Calculated properties

formula, symmetry, case, method, remark, result
hexagonal La2O3, P-3m1, "Si on La's site next to interstitial O, charge -1, at a 4-fold site of O, C1 but nearly Cs symmetry, local vibrational mode: the highest of 5, mainly a stretch of Si-O", DFT (r2SCAN), "its lab check passed, but had no case like this; the structure may be metastable in r2SCAN", ν_harm(¹⁸O) − ν_harm(¹⁶O) for isotopic substitution of the defect O -30.6 cm-1; Δω_harm (²⁸Si→³⁰Si at defect Si) -10.8 cm-1
cubic yttrium sesquioxide, -, "defect pair of fluorine replacing oxygen and hydrogen in an interstitial position, charge 0, C1 symmetry, local vibrational mode: the highest of 3", DFT (r2SCAN), -, H→D isotope shift of the defect's harmonic vibrational frequency -351.6 cm-1; harmonic H/D frequency ratio with the defect's H replaced by D 1.399
alpha-gallium mononitride, -, "defect pair of beryllium replacing gallium and fluorine in an interstitial position, charge 0, C1 symmetry, local vibrational mode: the 5th highest of 5, in a phonon gap", DFT (r2SCAN), "its lab check passed, but had no case like this", Δω_harm (¹⁴N → ¹⁵N at an N site 1.53 Å from the defect F) -2.9 cm-1